DFT results

We ran RPBE ΔSCF on r2SCAN+rVV10 geometries on a surface Co atom (bonded to 9 Co, and to Cl of the adsorbate; 0.1 Å above the adsorbate-free surface's top heavy atom; one of 6 alike) beside intact adsorbed TiCl4 on pristine Co(0001) (coverage 1.19 per nm²) (remark: its lab check passed, but had no case like this; about the mean of a spin-split line) and found that its core-level Co 2p3/2 binding-energy shift (relative to the substrate's own line) is -0.24 eV. When a surface Co atom (bonded to 7 Si, and to Si of the adsorbate; 0.6 Å below the adsorbate-free surface's top heavy atom) beside reacted SiI4 (split into I2Si (on Co and Si) and 2 × I (on Co and Si)) on clean CoSi2(111) with the surface stacking sequence Si/Co/Si (coverage 0.91 per nm²) is calculated with r2SCAN ΔSCF on r2SCAN+rVV10 geometries (remark: its lab check passed, but had no case like this; other products may be lower), the core-level Co 2p3/2 binding-energy shift (relative to the substrate's own line) is 0.12 eV, the initial-state part of the Co 2p3/2 shift (relative to the substrate's own line) is 0.22 eV and the final-state (screening) part of the Co 2p3/2 shift (relative to the substrate's own line) is -0.10 eV.